Within optB88-vdW, ordered Hf$_{0.5}$Ti$_{0.5}$O$_{2}$ (Pmn2$_{1}$) (remark: doubtful) is found to have a CBM effective mass of 1.63 m_0.
ordered MoS$_{1.75}$Se$_{0.25}$ (P3m1) (ε$_{biax}$ = -0.5% in the (0001) plane) was studied in LDA, where its CBM effective mass equals 0.59 m_0.
LaLuO3 (P3m1) was studied in GGA-PBE (remark: doubtful), where its CBM effective mass equals 1.23 m_0.
Within r²SCAN, diopside (calcium magnesium metasilicate) (ε$_{biax}$ = -1% in the (001) plane) is found to have a CBM effective mass of 0.45 m_0.
Within GGA-PBE, Sc$_{6}$AlN$_{7}$ (C2/m) (remark: doubtful: the gap is so narrow that the bands may be inverted) is found to have a CBM effective mass of 0.25 m_0.
CdMnSe$_{2}$ (Cm) (ε$_{biax}$ = -0.8% in the (010) plane) was studied in LDA, where its CBM effective mass equals 0.15 m_0.
Within PBE+D3(BJ), CsI (Fm-3m) is found to have a CBM effective mass of 0.35 m_0. Experiment gives CsI (CsCl type, Pm-3m) an electron mass of 0.96 m_e (polaron mass).
α-chromia was studied in r²SCAN (remark: doubtful), where its CBM effective mass equals 2.43 m_0.
Within GGA-PBEsol, Al2PAs (R3m) is found to have a CBM effective mass of 0.31 m_0.
Within GLLB-SC, K$_{3}$Cu$_{3}$As$_{2}$ (R-3m) (ε$_{biax}$ = +1.5% in the (0001) plane) (remark: doubtful: the result may have an error that comes from the set-up or the analysis) is found to have a CBM effective mass of 0.50 m_0.
Within GGA-PBE, InB3O6 (C2) is found to have a CBM effective mass of 0.60 m_0.
Within GGA-PBEsol, ordered Ge$_{1.5}$Si$_{1.5}$N$_{4}$ (R3) (ε$_{biax}$ = -2.4% in the (10-10) plane) is found to have a CBM effective mass of 0.43 m_0.